r²SCAN predicts that Hf6NiGa2 (P-62m, no. 189) has a bulk modulus of 128 GPa. r2SCAN, for the best-conducting or the mean polarisation gives Pu2C3-type La2C3 (remark: above a zero of ε1 at 2.11 eV that is too damped to count) an energy of the lowest plasmon for the best-conducting or the mean polarisation of 12.84 eV. perturbation theory (r2SCAN) predicts that Zn3TeSe2 (Cc) has an electronic permittivity, as AMSET was given it of 6.9. r2SCAN+rVV10 predicts that CaV3O5 (Cmcm) has a density of 4.87 g/cm³, an energy above competing phases of 6 meV/atom and a cohesive energy of 6.26 eV/atom. HSE06 gives orthorhombic perovskite KCaF3 a calculated least direct gap of 9.00 eV. In the lab, it shows a band gap of 10.86 eV. r²SCAN gives the Hf6CN2(0001) surface (P-31m, no. 162) a surface energy of 2.10 J/m2. r²SCAN gives Ti5Re4Al (R-3m, no. 166) a formation energy of -0.49 eV/atom. r²SCAN gives Tl2MnSnSe4 (I-42m, no. 121) a formation energy of -0.61 eV/atom. r2SCAN, from the Fermi surface gives BaTaSe3 (P63/mmc) a mean plasma frequency of 2.29 eV. r²SCAN predicts that CaRhGa6 (P4/mmm, no. 123) has a net magnetic moment of 0.00 μB/atom. Boltzmann equation in r2SCAN, with F's mass set to 1 predicts that Cr2F5 (C2/c, no. 15) (temperature: 300, mass of: F, mass: 1.0) (remark: without scattering by spins) has a mean lattice thermal conductivity at 300 K by the Boltzmann equation in r2SCAN, with one element's mass changed of 19.71 W/(m K), a lattice thermal conductivity in its best direction at 300 K by the Boltzmann equation in r2SCAN, with one element's mass changed of 27.21 W/(m K), a lattice thermal conductivity in its worst direction at 300 K by the Boltzmann equation in r2SCAN, with one element's mass changed of 7.69 W/(m K), a ratio of the best direction's lattice thermal conductivity to the worst's at 300 K by the Boltzmann equation in r2SCAN, with one element's mass changed of 3.54, a mean lattice thermal conductivity with one isotope of each element at 300 K by the Boltzmann equation in r2SCAN, with one element's mass changed of 20.01 W/(m K) and a lattice thermal conductivity along a at 300 K by the Boltzmann equation in r2SCAN, with one element's mass changed of 7.80 W/(m K). DD-RSH-CAM with spin-orbit coupling predicts that Sc4Zr3O12 (P-1, no. 2) has a calculated excess of the least direct gap over the band gap by DD-RSH-CAM of 0.06 eV. r2SCAN+rVV10 predicts that the In3AsS3(21-31) surface (R3m, no. 160) has a surface energy of 0.39 J/m2. r²SCAN predicts that the MgCdZn2S4(103) surface (I-4, no. 82) has a surface energy of 0.74 J/m2. HSE06 predicts that InV3O8 (P1, no. 1) (remark: without scattering by spins) has a lattice thermal conductivity along a at 300 K by the Boltzmann equation in HSE06 of 3.95 W/(m K), a lattice thermal conductivity along b at 300 K by the Boltzmann equation in HSE06 of 3.92 W/(m K), a lattice thermal conductivity along c at 300 K by the Boltzmann equation in HSE06 of 2.74 W/(m K), a mean lattice thermal conductivity with one isotope of each element at 300 K by the Boltzmann equation in HSE06 of 3.60 W/(m K) and a lattice thermal conductivity in its best direction at 300 K by the Boltzmann equation in HSE06 of 4.30 W/(m K). AMSET (on r2SCAN's bands) predicts that chalcopyrite AgAlSe2 (I-42d, no. 122) (wavelength: 355, thickness: 2000, diameter: 50, bias: 3, gap: HSE06, bands: semilocal, hole mobility: 310) (remark: with an input set by hand) has a mobility of electrons in the photodiode of 312.4 cm²/(V s).